{"formula": "Al₇BN₈", "sg": "Cm", "case": "Ru_Al, ordered alloy, Wyckoff position 4b coordinated by 4 N atoms at 1.90 Å on average, using elemental reservoirs", "xc": "HSE06", "remark": "a hybrid suits this metal reservoir poorly; not checked against measurements", "formation energy with Fermi level in mid gap [eV]": 5.65, "most stable charge with Fermi level in mid gap [e]": 0.00, "formation energy with Fermi level at valence band top (charge +3) [eV]": 1.52, "formation energy with Fermi level at valence band top (charge +2) [eV]": 2.00, "formation energy with Fermi level at valence band top (charge +1) [eV]": 3.36, "formation energy with Fermi level at valence band top (charge 0) [eV]": 5.65}
{"formula": "Zn4SeS3", "sg": "P-43m", "case": "Rh on Zn's site, an ordered alloy, with the pure elements as reservoirs", "xc": "rev-vdW-DF2 with HSE06 band edges", "remark": "not checked against measurements", "formation energy with Fermi level in mid gap [eV]": 2.85, "most stable charge with Fermi level in mid gap [e]": 0.00}